With r2SCAN + transition-state theory, we obtain for an O vacancy in amorphous InGaZnO4 (168-atom sample no. 2) (remark: a learned potential made the glass; not checked against measurements) an effective activation energy of defect diffusion, charge state +2, 100 to 400 °C of 1.11 eV and a log10 of the pre-exponential factor of the diffusion coefficient in cm²/s, q = +2, from 100 to 400 °C of -1.9.